Simulation summary

PW91 predicts that HfGeSi4N8 [Pm, no. 6] (remark: doubtful: it includes the strain energy of another functional's geometry) has a mixing energy relative to GeSi2N4 and HfSi2N4 in the Pm structure of 19.59 meV per atom.